DFT results

V2Ru3Zn (space group P4/mmm), -2.4% uniaxial strain along [001], other dimensions held by GGA-PBEsol → near-Fermi-level density of states (DOS, window half-width ≈ 0.2 eV) 0.661 states/eV per atom, elastic strain energy 8.984 meV/atom, σ_uniaxial (tensile > 0) -9.354 GPa
Ca-Ag-Mg compound Ca₂AgMg (space group Amm2, no. 38) by HSE → near-Fermi-level density of states (DOS, window half-width ≈ 0.2 eV) 0.603 states/eV per atom, ⟨vF⟩ 5.925 10⁵ m/s, Hill shear modulus 9.28 GPa, modulus of elasticity (Hill average) 24.93 GPa, Poisson's ratio (Voigt–Reuss–Hill average) 0.343, longitudinal sound speed in the polycrystalline material 3.672 km s⁻¹
MgSn₂HgTe₄ (magnesium tin mercury telluride) (space group P2/m, no. 10) by GGA-PBEsol → near-Fermi-level density of states (DOS, window half-width ≈ 0.2 eV) 0.300 states/eV per atom, Hill shear modulus 17.81 GPa, modulus of elasticity (Hill average) 47.70 GPa, Poisson's ratio (Voigt–Reuss–Hill average) 0.340, longitudinal sound speed in the polycrystalline material 3.232 km s⁻¹, polycrystalline transverse sound velocity 1.593 km s⁻¹
YTaB₄ (yttrium tantalum boride) (space group P6/mmm, no. 191), on the lattice of YVB4 by HSE → near-Fermi-level density of states (DOS, window half-width ≈ 0.2 eV) 0.116 states/eV per atom
WAg2 (space group Immm) by WC → near-Fermi-level density of states (DOS, window half-width ≈ 0.2 eV) 1.207 states/eV per atom, ⟨vF⟩ 2.885 10⁵ m/s
Ti-Ag-In compound TiAg₂In (space group F4̄3m, no. 216) by GGA-PBEsol → near-Fermi-level density of states (DOS, window half-width ≈ 0.2 eV) 0.645 states/eV per atom, ⟨vF⟩ 3.127 10⁵ m/s, Hill shear modulus 28.08 GPa, modulus of elasticity (Hill average) 77.85 GPa, elastic tensor component C11 120.1 GPa, elastic tensor component C12 111.2 GPa
LiCO₃ (space group R3̄c, no. 167) by GGA-PBEsol → near-Fermi-level density of states (DOS, window half-width ≈ 0.2 eV) 0.588 states/eV per atom
PdNi2Ge4 (space group R-3m) by HSE → near-Fermi-level density of states (DOS, window half-width ≈ 0.2 eV) 0.254 states/eV per atom